According to TPSS, ClF₆PbRb₂ (Fm3̄m) has a density of states N(E) averaged over approximately E_F ± 0.2 eV of 0.872 states/eV per atom. According to vdW-DF-cx, C₅Pb₆ (C2/m) (on the lattice of Sn6C5) has a density of states N(E) averaged over approximately E_F ± 0.4 eV of 0.355 states/eV per atom. According to GW (G₀W₀@PBE), Al₃InN₄ (P3m1) has a calculated bandgap of 2.59 eV. According to PBE, Br₃CrIn (P2₁/c) has a net spin moment of 0.80 μ_B/atom. According to PBEsol, Hf₂N₄TiZr (P2/m) has a density of states N(E) averaged over approximately E_F ± 0.2 eV of 0.352 states/eV per atom. At the TPSS level, AsBiGa₃P (Imm2) (remark: doubtful: it includes the strain energy of another functional's geometry) shows a ΔH_f of -0.14 eV/atom. According to PET-OMat-S (machine-learned potential), As₃In₃Mg₂ (P4mm) (remark: doubtful: it relaxed to a cell whose proportions differ from the given one's by over 8%) has a ΔH_f of -0.01 eV/atom. According to LDA, AlGa₂P₃ (P3m1) (+2% uniaxial strain along [0001], other dimensions held) has a calculated bandgap of 1.39 eV. According to r2SCAN, AlNTi₃ (Pm3̄m) has a calculated density of 4.394 g cm⁻³, an avg. NN distance r_NN of 2.229 angstrom, a unit-cell parameter a of 4.117 angstrom and an average N-site bond length (6 nearest neighbors) of 2.058 angstrom. When it is measured, a = 4.11 Å (cubic antiperovskite). According to r2SCAN, HfN₄Ti₃ (C2/m) (+4.5% biaxial strain in the (001) plane, other dimensions held) has a density of states N(E) averaged over approximately E_F ± 0.2 eV of 0.488 states/eV per atom, an elastic strain energy of 77.02 meV/atom and a mean in-plane stress σ_∥ (positive = tensile) of 24.59 GPa. At the PBE level, Al₃As₂Sb (P3m1) (on the lattice of Ga3As2Sb) shows a m_h* (harmonic average over directions) of 0.214 mₑ. At the PBEsol level, VNbO4 (Imm2) (remark: doubtful) shows a density of states N(E) averaged over approximately E_F ± 0.2 eV of 0.224 states/eV per atom and a spin polarisation of the electronic states near the Fermi level of 81.83 %.